Computed values

Q: What does PBEsol give for a neutral vacant iridium site (Va$_\text{Ir}$) (next to 2 Co, 8 Ir and 2 Ni) in Ir$_{6}$CoNi (C2/m, No. 12) (supercell size: 32 atoms)?
A: The mean outward relaxation of the nearest neighbours around the defect is -0.036 angstrom and the largest atomic shift in the host crystal is 0.062 angstrom.

Q: What does r²SCAN+D3(BJ) give for a neutral vacant sulfur site (Va$_\text{S}$) (site 2 of 4) in WSSe (Pm, No. 6) (supercell size: 24 atoms)?
A: The mean outward relaxation of the nearest neighbours around the defect is -0.056 angstrom and the largest atomic shift in the host crystal is 0.083 angstrom.

Task: estimate the HSE06 result for a neutral Ge vacancy in In2GeSiO7 (Cm) (44-atom cell).
Answer: mean outward relaxation of the nearest neighbours around the defect 0.080 angstrom and largest atomic shift in the host crystal 0.371 angstrom

Task: estimate the PBEsol result for a neutral vacant yttrium site (Va$_\text{Y}$) in YMnRuC$_{2}$ (I$\bar{4}$m2, No. 119) (supercell size: 25 atoms).
Answer: mean outward relaxation of the nearest neighbours around the defect -0.014 angstrom and largest atomic shift in the host crystal 0.151 angstrom